Calculated properties

According to r2SCAN+rVV10, ReAg3Br6Cl2 (space group C2/m, No. 12) has a Bader volume averaged over Ag sites of 19.5 Å³, a Bader volume averaged over Re sites of 14.7 Å³, a Bader volume averaged over Br sites of 31.3 Å³ and a Bader volume averaged over Cl sites of 27.2 Å³. According to r2SCAN+rVV10, K3TeCl (space group P21/m, No. 11) has a Bader volume averaged over K sites of 23.9 Å³, a Bader volume averaged over Te sites of 67.2 Å³ and a Bader volume averaged over Cl sites of 40.7 Å³. At the r2SCAN+rVV10 level, Rb4BeAs2 (space group R-3m) shows a Bader volume averaged over Rb sites of 32.6 Å³, a Bader volume averaged over Be sites of 4.8 Å³ and a Bader volume averaged over As sites of 58.9 Å³. According to r2SCAN meta-GGA, Rb2Ga2Si3O10 (space group C2) has a Bader volume averaged over Rb sites of 27.4 Å³, a Bader volume averaged over Ga sites of 8.6 Å³, a Bader volume averaged over Si sites of 2.8 Å³ and a Bader volume averaged over O sites of 17.6 Å³.